Simulation summary

| formula | case | theory | remark | mean energy of the second-lowest minority-spin Ti d level in the conduction band (above the valence band edge) [eV] | bottom of the second-lowest minority-spin Ti d level in the conduction band (above the valence band edge) [eV] | top of the second-lowest minority-spin Ti d level in the conduction band (above the valence band edge) [eV] | filling of the second-lowest minority-spin Ti d level in the conduction band [%] | share on Ti of the second-lowest minority-spin Ti d level in the conduction band [%] |
|---|---|---|---|---|---|---|---|---|
| β-Ga2O3 (space group C2/m) doped with 9.5×10²⁰ cm⁻³ Ti substituting for 2.5% of the Ga | neutral dopants periodically arranged on sites with 6-fold oxygen coordination, undoped lattice constants from r2SCAN, SOC omitted | DFT (r2SCAN) | not checked against measurements; dopant states pin the Fermi level, so the carrier count is an estimate | 5.81 | 5.66 | 5.92 | 0.0 | 60 |